Simulation summary

Calculations on the reaction Si-CH3 + H2S → Si-SH + CH4 of one molecule with one Si-CH3 bond in amorphous SiCN:H with a hydrogen content of 39 at.% (simulation cell Si₃₆N₂₂C₂₈H₅₄) (one bond selected for low E_TS, r = 1.88 Å, θ(Si–C–X) = 106°/112°/116°, nearest neighbors of attacked Si: 1 N and 3 C, of leaving C: 3 H and 1 Si) with r²SCAN+rVV10 (remark: this method missed its lab check on reaction energies; the glass is a bond-switching model) yield a G(products) − G(reactants) at 25 °C with the by-product in the gas phase and each gas at 1 bar of -0.72 eV, a G(products) − G(reactants) at 400 °C with the by-product in the gas phase and each gas at 1 bar of -0.64 eV and a G(products) − G(reactants) at 900 °C with the by-product in the gas phase and each gas at 1 bar of -0.53 eV.
With r²SCAN+rVV10, we obtain for the reaction Si-Si + H2O → Si-OH + H-Si of one molecule with one Si-Si bond in a-SiO_x with x = 1.75 (simulation cell: Si₄₀O₇₀) (at one 2.29 Å bond picked for a low transition state and as typical, with the attacked Si bonded to 3 O and 1 Si, and the leaving Si to 3 O and 1 Si at angles of 100°, 109° and 120° to the bond) (remark: this method missed its lab check on reaction energies; the glass is a bond-switching model) a Gibbs free energy of reaction at 25 °C with each gas at 1 bar of 0.67 eV, a Gibbs free energy of reaction at 400 °C with each gas at 1 bar of 1.33 eV and a Gibbs free energy of reaction at 900 °C with each gas at 1 bar of 2.16 eV.
Calculations on the reaction Si-H + HBr → Si-Br + H2 of one molecule with one Si-H bond in hydrogenated amorphous silicon nitride (a-SiN:H, 20 at.% H, Si₄₄N₆₂H₂₆ supercell) (at one 1.48 Å bond selected for a low transition-state energy, attacked Si coordinated by H (1.48 Å) and three N (1.74, 1.75 and 1.78 Å), leaving H by 1 Si) with r²SCAN+rVV10 (remark: this method missed its lab check on reaction energies; the glass is a bond-switching model) yield a G(products) − G(reactants) at 25 °C with the by-product in the gas phase and each gas at 1 bar of -0.81 eV, a G(products) − G(reactants) at 400 °C with the by-product in the gas phase and each gas at 1 bar of -0.72 eV and a G(products) − G(reactants) at 900 °C with the by-product in the gas phase and each gas at 1 bar of -0.63 eV.
With r²SCAN+rVV10, we obtain for the reaction Si-O + NH3 → Si-NH2 + H-O of one molecule with one Si-O bond in a-SiO₂ (normal density, bond-switching model) (local geometry of one site selected for a low transition state: Si–O 1.63 Å, Si–O–Si 131°, 4 O nearest neighbours at the attacked Si, 2 Si at the leaving O) (remark: this method missed its lab check on reaction energies; the glass is a bond-switching model) a Gibbs free energy of reaction at 25 °C with each gas at 1 bar of 0.41 eV, a Gibbs free energy of reaction at 400 °C with each gas at 1 bar of 0.99 eV and a Gibbs free energy of reaction at 900 °C with each gas at 1 bar of 1.71 eV.
With r²SCAN+rVV10, we obtain for the reaction Si-F + NH3 → Si-NH2 + HF of one molecule with one Si-F bond in fluorinated silicate glass (SiOF) containing 7 at.% F (Si₃₆F₈O₆₈ cell) (at one 1.58 Å bond picked for a low transition state, with the attacked Si bonded to F at 1.58, O at 1.60, O at 1.61 and O at 1.62 Å, and the leaving F to Si at 1.58 Å, the 1st of 2 such) (remark: this method missed its lab check on reaction energies; the glass is a bond-switching model) a G(products) − G(reactants) at 25 °C with the by-product in the gas phase and each gas at 1 bar of 0.69 eV, a G(products) − G(reactants) at 400 °C with the by-product in the gas phase and each gas at 1 bar of 0.69 eV and a G(products) − G(reactants) at 900 °C with the by-product in the gas phase and each gas at 1 bar of 0.66 eV.
With r²SCAN+rVV10, we obtain for the reaction Ga-O + H2 → Ga-H + H-O of one molecule with one Ga-O bond in amorphous InGaZnO4 (at one 2.01 Å bond picked as typical, with the attacked Ga bonded to 5 O, and the leaving O to 2 Ga and 2 Zn at angles of 89°, 106° and 126° to the bond) (remark: this method missed its lab check on reaction energies; a learned potential made the glass; other bonds change too; the search is unsure in glasses with a metal; reducing the cations instead may be far more favourable) a Gibbs free energy of reaction at 25 °C with each gas at 1 bar of 1.70 eV, a Gibbs free energy of reaction at 400 °C with each gas at 1 bar of 2.20 eV and a Gibbs free energy of reaction at 900 °C with each gas at 1 bar of 2.89 eV.
With r²SCAN+rVV10, we obtain for the reaction Si-N + HF → Si-F + H-N of one molecule with one Si-N bond in amorphous Si2N2O (at one 1.63 Å bond picked for a low transition state, with the attacked Si bonded to 3 N and 1 O, and the leaving N to 2 Si at an angle of 126° to the bond) (remark: this method missed its lab check on reaction energies; a learned potential made the glass; the molecule splits at another bond first; the attacked bond doesn't fully break) a Gibbs free energy of reaction at 25 °C with each gas at 1 bar of -0.35 eV, a Gibbs free energy of reaction at 400 °C with each gas at 1 bar of 0.24 eV and a Gibbs free energy of reaction at 900 °C with each gas at 1 bar of 1.01 eV.
With r²SCAN+rVV10, we obtain for the reaction Si-O + H2 → Si-H + H-O of one molecule with one Si-O bond in borophosphosilicate glass with three B and two P to 14 Si (modelled as Si28B6P4O75) (at one 1.61 Å bond picked for a low transition state, with the attacked Si bonded to 4 O, and the leaving O to 2 Si at an angle of 149° to the bond) (remark: this method missed its lab check on reaction energies; the glass is a bond-switching model) a Gibbs free energy of reaction at 25 °C with each gas at 1 bar of 1.47 eV, a Gibbs free energy of reaction at 400 °C with each gas at 1 bar of 1.97 eV and a Gibbs free energy of reaction at 900 °C with each gas at 1 bar of 2.63 eV.
With r²SCAN+rVV10, we obtain for the reaction Hf-O + H2O → Hf-OH + H-O of one molecule with one Hf-O bond in amorphous HfAl2O5 (at one 2.08 Å bond picked as typical, with the attacked Hf bonded to 7 O, and the leaving O to 1 Al and 3 Hf at angles of 100°, 100° and 115° to the bond) (remark: this method missed its lab check on reaction energies; a learned potential made the glass; other bonds change too; the search is unsure in glasses with a metal; the molecule falls apart with no barrier; the attacked bond doesn't fully break) a Gibbs free energy of reaction at 25 °C with each gas at 1 bar of 0.43 eV, a Gibbs free energy of reaction at 400 °C with each gas at 1 bar of 1.07 eV and a Gibbs free energy of reaction at 900 °C with each gas at 1 bar of 1.87 eV.
With r²SCAN+rVV10, we obtain for the reaction Si-N + HF → Si-F + H-N of one molecule with one Si-N bond in a-Si₃N₄ (single site chosen for a low-energy product: bond length 1.66 Å, Si under attack with 4 N neighbors, departing N with 2 Si neighbors and a bond angle of 113°) (remark: this method missed its lab check on reaction energies; a learned potential made the glass; the molecule splits at another bond first; the attacked bond doesn't fully break) a Gibbs free energy of reaction at 25 °C with each gas at 1 bar of -1.53 eV, a Gibbs free energy of reaction at 400 °C with each gas at 1 bar of -0.95 eV and a Gibbs free energy of reaction at 900 °C with each gas at 1 bar of -0.20 eV.
With r²SCAN+rVV10, we obtain for the reaction Si-CH3 + HCl → Si-Cl + CH4 of one molecule with one Si-CH3 bond in hydrogenated amorphous silicon-carbon alloy (a-SiC:H) with 42 at.% H (model composition Si₄₀C₄₄H₆₀) (at one 1.87 Å bond picked for a low transition state, with the attacked Si bonded to 1 H and 3 C, and the leaving C to 3 H and 1 Si at angles of 107°, 112° and 114° to the bond) (remark: this method missed its lab check on reaction energies; the glass is a bond-switching model) a G(products) − G(reactants) at 25 °C with the by-product in the gas phase and each gas at 1 bar of -1.13 eV, a G(products) − G(reactants) at 400 °C with the by-product in the gas phase and each gas at 1 bar of -1.09 eV and a G(products) − G(reactants) at 900 °C with the by-product in the gas phase and each gas at 1 bar of -1.01 eV.
With r²SCAN+rVV10, we obtain for the reaction Si-C + HF → Si-F + H-C of one molecule with one Si-C bond in amorphous Si₄₀O₄₀N₁₈C₁₀H₁₄ cell representing SiOCN with 11 at.% H (at one 1.98 Å bond picked for a low transition state, with the attacked Si bonded to 2 O, 1 N and 1 C, and the leaving C to 2 H and 2 Si at angles of 97°, 109° and 140° to the bond) (remark: this method missed its lab check on reaction energies; the glass is a bond-switching model) a Gibbs free energy of reaction at 25 °C with each gas at 1 bar of -2.94 eV, a Gibbs free energy of reaction at 400 °C with each gas at 1 bar of -2.40 eV and a Gibbs free energy of reaction at 900 °C with each gas at 1 bar of -1.69 eV.